First-principles data

HSE06 on r2SCAN geometries run on amorphous-phase Ga2O3, O atom (bonded to 3 Ga; to 4 Ga without the defect; 2.44 Å from the defect) at an O vacancy (charge +2; the missing O was bonded to 3 Ga; nearest metals Ga at 2.1 Å, Ga at 2.1 Å, Ga at 2.3 Å, Ga at 2.7 Å and Ga at 3.1 Å) (remark: such values missed their lab check; a learned potential made the glass) finished: NQCC C_Q for ¹⁷O = 4.16 MHz
LAK on r2SCAN geometries run on a-InGaZnO4 model prepared by cooling at 270 K/ps, O atom (bonded to 2 Ga and 1 Zn; 3.09 Å from the defect) at interstitial H (charge -1; as H on metal; nearest metals Ga at 1.7 Å, Ga at 1.8 Å, Ga at 2.5 Å, In at 2.8 Å and Ga at 3.2 Å) (remark: such values missed their lab check; a learned potential made the glass; usually not the lowest form at this charge; includes a lasting rearrangement of the glass) finished: NQCC C_Q for ¹⁷O = 5.28 MHz
HSE06 on r2SCAN geometries run on amorphous-phase In2O3, O atom (bonded to 4 In; 2.59 Å from the defect) at interstitial H (charge -1; as H on metal; nearest metals In at 1.8 Å, In at 2.0 Å, In at 2.5 Å, In at 3.3 Å and In at 3.7 Å) (remark: such values missed their lab check; a learned potential made the glass; usually not the lowest form at this charge) finished: NQCC C_Q for ¹⁷O = -2.25 MHz
HSE06 on r2SCAN geometries run on amorphous In-Ga-Zn-O (In:Ga:Zn = 5:1:3), O atom (bonded to 1 In, 1 Ga and 2 Zn; to 2 In, 1 Ga and 1 Zn without the defect; 2.44 Å from the defect) at interstitial H (charge -1; as H on metal; nearest metals In at 1.9 Å, In at 2.1 Å, Ga at 2.2 Å, Zn at 3.0 Å and Zn at 3.1 Å) (remark: such values missed their lab check; a learned potential made the glass; usually not the lowest form at this charge) finished: NQCC C_Q for ¹⁷O = 3.03 MHz